- C40H32N2O2 (#5): r2SCAN+rVV10 C 2p PDOS per atom integrated over occupied states 2.8, carbon 2p band centre (filled states only, valence band top at zero) -5.20 eV, H 1s PDOS per atom integrated over occupied states 0.7, hydrogen 1s band centre (filled states only, valence band top at zero) -6.17 eV, O 2p PDOS per atom integrated over occupied states 4.7, oxygen 2p band centre (filled states only, valence band top at zero) -4.74 eV
- Cd3Te2S (#156): r2SCAN+rVV10 Cd 4d PDOS per atom integrated over occupied states 10, cadmium 4d band centre (filled states only, valence band top at zero) -8.45 eV, Te 5s PDOS per atom integrated over occupied states 1.9, tellurium 5s band centre (filled states only, valence band top at zero) -10.91 eV, Te 5p PDOS per atom integrated over occupied states 5.1, tellurium 5p band centre (filled states only, valence band top at zero) -2.11 eV
- YbNiH3 (#221): r²SCAN Yb 5d PDOS per atom integrated over occupied states 1.9, EF-referenced center of mass of the occupied Yb 5d partial DOS -5.33 eV, Yb 4f PDOS per atom integrated over occupied states 13.8, EF-referenced center of mass of the occupied Yb 4f partial DOS -0.27 eV, Ni 3d PDOS per atom integrated over occupied states 8.9, EF-referenced center of mass of the occupied Ni 3d partial DOS -2.31 eV
- MgAu3Al (#47): r²SCAN Au 5d PDOS per atom integrated over occupied states 9.7, EF-referenced center of mass of the occupied Au 5d partial DOS -5.21 eV, Al 3p PDOS per atom integrated over occupied states 2.6, EF-referenced center of mass of the occupied Al 3p partial DOS -4.42 eV
- LaAu2 (#191): r²SCAN La 5d PDOS per atom integrated over occupied states 2.1, EF-referenced center of mass of the occupied La 5d partial DOS -2.76 eV, La 4f PDOS per atom integrated over occupied states 0.2, EF-referenced center of mass of the occupied La 4f partial DOS -2.24 eV, Au 5d PDOS per atom integrated over occupied states 9.6, EF-referenced center of mass of the occupied Au 5d partial DOS -4.68 eV
- Pd6AuGa2 (#69): r²SCAN Pd 4d PDOS per atom integrated over occupied states 9.3, EF-referenced center of mass of the occupied Pd 4d partial DOS -2.72 eV, Au 5d PDOS per atom integrated over occupied states 9.6, EF-referenced center of mass of the occupied Au 5d partial DOS -4.59 eV, Ga 4s PDOS per atom integrated over occupied states 1.1, EF-referenced center of mass of the occupied Ga 4s partial DOS -7.18 eV
- HfTiZnAl (#99): r²SCAN Al 3p PDOS per atom integrated over occupied states 2.4, EF-referenced center of mass of the occupied Al 3p partial DOS -3.09 eV
- Sc4SnSbN (#63): r²SCAN Sc 3d PDOS per atom integrated over occupied states 1.8, EF-referenced center of mass of the occupied Sc 3d partial DOS -2.49 eV, Sn 5s PDOS per atom integrated over occupied states 1.4, EF-referenced center of mass of the occupied Sn 5s partial DOS -7.97 eV, Sn 5p PDOS per atom integrated over occupied states 3.4, EF-referenced center of mass of the occupied Sn 5p partial DOS -2.39 eV
- Ca2Ni2O5 (#55): r2SCAN+U Ni 3d PDOS per atom integrated over occupied states 8.1, EF-referenced center of mass of the occupied Ni 3d partial DOS -3.56 eV, O 2p PDOS per atom integrated over occupied states 5.2, EF-referenced center of mass of the occupied O 2p partial DOS -2.49 eV
- LiTl2CdCl5 (#36): r2SCAN+rVV10 Tl 6s PDOS per atom integrated over occupied states 1.9, thallium 6s band centre (filled states only, valence band top at zero) -3.19 eV, Tl 6p PDOS per atom integrated over occupied states 0.8, Cd 4d PDOS per atom integrated over occupied states 10, cadmium 4d band centre (filled states only, valence band top at zero) -7.59 eV, Cl 3p PDOS per atom integrated over occupied states 5.6
- Cs4LaAc3Te8 (#166): r2SCAN+rVV10 Ac 5f PDOS per atom integrated over occupied states 0.4, actinium 5f band centre (filled states only, valence band top at zero) -1.82 eV, Te 5s PDOS per atom integrated over occupied states 1.7, tellurium 5s band centre (filled states only, valence band top at zero) -9.53 eV, Te 5p PDOS per atom integrated over occupied states 4.8, tellurium 5p band centre (filled states only, valence band top at zero) -1.02 eV
- Rb2WF8 (#44): r²SCAN Rb 4p PDOS per atom integrated over occupied states 6.0, rubidium 4p band centre (filled states only, valence band top at zero) -6.91 eV, W 5d PDOS per atom integrated over occupied states 2.6, tungsten 5d band centre (filled states only, valence band top at zero) -4.47 eV, F 2p PDOS per atom integrated over occupied states 5.5, fluorine 2p band centre (filled states only, valence band top at zero) -2.05 eV